DFT results

compound; space group; system; theory; EA [eV]; experiment
CoI3; R-3; 2D form, 2 layers thick; r2SCAN; 4.64; -
Nb2O3; R-3; (10-11) surface plane, t_film = 12.5 Å; r2SCAN; 4.02; -
LaAuO; P4/nmm; (101) surface, 14.1 Å film; MS-PBEl; 3.34; -
ZnO; I4/m; (110) surface plane, t_film = 17.4 Å; r2SCAN; 4.33; ZnO (P63mc): electron affinity 4.2 eV (approximate)